Calculated properties

r2SCAN + Landauer transport predicts that H at the (20-21)[1-210] symmetric tilt boundary in hexagonal close-packed Ru (interstitial, 4.18 solute atoms per nm²) (remark: this method missed its lab check on pure metals' clean boundaries; may not be converged) has a solute contribution to the specific grain boundary resistance of 0.018 fΩ m², an area-specific resistance of 0.484 fΩ m², a 1 − T̄ (T̄ = mean electron transmission probability) of 42.1 % and an area-normalized Landauer conductance of 0.8701 ×10¹⁵ S/m².
PBEsol + Landauer transport predicts that Si at the Σ11 (113) symmetric tilt boundary about [1-10] in fcc Ir (substituting for Ir, 8.16 solute atoms per nm²) (remark: the same calculation in r2SCAN missed its lab check on pure metals' clean boundaries; the solute changed the boundary's structure; may not be converged) has a solute contribution to the specific grain boundary resistance of 0.434 fΩ m², an area-specific resistance of 0.713 fΩ m², a 1 − T̄ (T̄ = mean electron transmission probability) of 59.4 % and an area-normalized Landauer conductance of 0.8332 ×10¹⁵ S/m².
r2SCAN + Landauer transport gives P at the Σ9 (221)[1-10] symmetric tilt grain boundary in fcc Rh (interstitial, 1.15 solute atoms per nm²) (remark: this method missed its lab check on pure metals' clean boundaries; may not be converged) a solute contribution to the specific grain boundary resistance of 0.031 fΩ m², an area-specific resistance of 0.435 fΩ m², a 1 − T̄ (T̄ = mean electron transmission probability) of 49.5 % and an area-normalized Landauer conductance of 1.139 ×10¹⁵ S/m².
PBEsol + Landauer transport predicts that Si substituting for Al at the Σ11 (113)[1-10] symmetric tilt grain boundary in L12 Al3Sc (0.9 solute atoms per nm²) (remark: the same calculation in r2SCAN missed its lab check on pure metals' clean boundaries; may not be converged) has a solute contribution to the specific grain boundary resistance of -0.020 fΩ m², an area-specific resistance of 1.70 fΩ m², a 1 − T̄ (T̄ = mean electron transmission probability) of 49.4 % and an area-normalized Landauer conductance of 0.2908 ×10¹⁵ S/m².